NiAs on 4H-SiC (000-1) by r2SCAN with HSE06 band edges (remark: this method failed its lab check) → electron barrier 1.44 eV, hole barrier 1.69 eV
Ni2In3 on 4H-SiC(000-1) by r2SCAN → interface energy 1.62 J/m²
tetragonal AlGaAs2 (112) [zincblende (110)]/bixbyite Lu2O3 (110) stack by r2SCAN+rVV10 with HSE06 band edges → valence offset (film less substrate) 1.65 eV, conduction offset (film less substrate) -2.31 eV
crystalline Ir3W on an amorphous Al2O3 substrate, with 7 O/nm² at the interface by r2SCAN (remark: a learned potential made the glass; this method failed its lab check) → effective work function 6.316 eV